[r2SCAN] Li8HfO6 [R-3]: crystal density = 4.17 g/cm3, energy relative to competing phases = -1 meV per atom, E_coh per atom = 4.80 eV atom⁻¹
[VASP (PBE)] Cl on Si(111) at −1.5% strain: grafting energy (ΔE_graft) = -0.556 eV per site, ionization potential = 5.56 eV, electron affinity (E_vac − EC) = 5.12 eV